First-principles data

With PBE, we obtain for Fe₂Mo₃B (space group P4₁32) a theoretical lowest unoccupied minus highest occupied band energy on the Brillouin-zone sampling grid (can exceed the band gap, 0 if smaller than 0.1 eV) of 0.00 eV.
With LDA, we obtain for SnCdZn4O6 (space group R3) an electron effective mass m* of 1.36 m₀.
Calculations on a sheet of ScSbTe3 with PBE (remark: doubtful: the k-points may have missed a band edge, or a crossing of bands) yield an electron affinity (EA) of 3.13 eV.
Calculations on GaAl2As3 (space group P3m1) with PBE yield a lowest Γ-point phonon frequency excluding acoustic modes (imaginary reported as negative) of 60.54 1/cm.
Calculations on GeSi₅ (space group P2/m) with HSE06@PBE yield a theoretical energy band gap of 1.09 eV.
Calculations on AlGaIn₂O₆ (space group R3) with PBE yield an electron effective mass m* of 0.22 m₀.
Calculations on Pb₃Na (space group P4/mmm) (-2.25% biaxial (110) strain at constant perpendicular cell length) with r2SCAN (remark: doubtful) yield an average DOS within approximately ±0.2 eV of the Fermi level of 0.461 states/eV per atom, an average band velocity magnitude at E_F of 6.250 10⁵ m/s and a strain energy of 8.289 meV atom⁻¹.
Calculations on ordered Sn₀.₇₅Si₀.₂₅O₂ (space group R-3) ((0001) in-plane biaxial strain of +0.5%) with PBEsol yield a strain energy of 0.706 meV atom⁻¹ and an average in-plane stress (tensile positive) of 2.589 GPa.
Calculations on HfSiCSn (space group P3m1) (on the lattice of GeSiCSn) with rVV10 yield an average DOS within approximately ±0.4 eV of the Fermi level of 0.528 states/eV per atom.
With MACE-MPA-0+D3(BJ) (machine-learned potential), we obtain for AlGa₂In₂Sb₅ (space group R3m) ((0001) in-plane biaxial strain of +1.5%) a strain energy of 4.283 meV atom⁻¹ and an average in-plane stress (tensile positive) of 1.443 GPa.
With PBE, we obtain for CuGe₂N₃ (space group Cmc2₁) ((001) in-plane biaxial strain of -1.6%) a cell volume per atom of 11.4 Å^3/atom.
With PBE, we obtain for Co2PtPd (space group Pmmm) (spins alternating (001) planes) a cell volume per atom of 13.4 Å^3/atom.
Calculations on Au₃Ag₂Pt (space group P4mm) with PBEsol (remark: doubtful: it includes the strain energy of another functional's geometry) yield a heat of formation of 0.01 eV per atom.
With WC, we obtain for Sn₄AgAuCu₄ (space group Pm) an average DOS within approximately ±0.2 eV of the Fermi level of 0.351 states/eV per atom.
Calculations on wurtzite zinc(II) oxide (space group P6₃mc) (strained +5.4% in shear between [1-100] and [0001]) with SevenNet-0 (machine-learned potential) yield a strain energy of 3.946 meV atom⁻¹ and a shearing stress of 1.890 GPa.
Calculations on GeSiCSn (space group Pmm2) (at a pressure of 5 GPa) with PBEsol yield a cell volume per atom of 17.0 Å^3/atom.